Task: estimate the rev-vdW-DF2 result for the reaction Ti(cyclo[CCHCHCHCH])* → Ti* + cyclo[CCHCHCHCH]* on Al-terminated γ-TiAl(110) (remark: this method missed its lab check).
Answer: transition-state energy relative to the adsorbed reactant 2.17 eV

Q: What does LAK on r2SCAN geometries give for an In atom (bonded to 6 O; 3.82 Å from the defect) at an O vacancy (charge 0; the missing O was bonded to 1 In and 2 Ga; nearest metals Ga at 1.6 Å, Ga at 1.8 Å, In at 2.3 Å, Zn at 2.9 Å and Zn at 3.0 Å) in a-InGaZnO$_4$ (remark: such values missed their lab check, which had only other elements; a learned potential made the glass)?
A: The QCC C_Q for In-115 is 165 MHz.

Q: What does r2SCAN+rVV10 give for a surface O atom (bonded to H, and to Si of the adsorbate; 2.0 Å above the adsorbate-free surface's top heavy atom) beside reacted SiH2I2 (split into HISi (on Ir and O), OH (with O from the slab, with no bond to the surface) and I (on Ir)) on Ir(111), with a quarter layer of O in fcc hollows (2×2) (coverage 0.98 per nm²) (remark: other products may be lower)?
A: The r(O-H) is 0.96 Å and the oxygen–silicon bond distance to the adsorbate is 1.64 Å.

Q: What does r2SCAN-D4//ωB97X-D3(BJ) give for the gas-phase dissociative ionization e⁻ + Rh(C5Me5)(CO)2 → Rh(CO)2⁺ + C5Me5 + 2 e⁻ (remark: not checked against measurements; a ground state's spin is unsure)?
A: The 0 K thermochemical threshold energy is 11.63 eV.